Simulation summary

- CeS2 (space group P4/nmm), (100) surface, 16.0 Å film: PBEsol VBM depth below vacuum 6.31 eV
- MoRh<sub>2</sub>Ti<sub>3</sub>(110) slab (space group P4/mmm, no. 123), 8.8 Å film: PBEsol theoretical energy band gap 0.00 eV